DFT results

[r2SCAN0] Ba3YMg8(PO4)8 (P-3): formation energy per atom = -2.98 eV/atom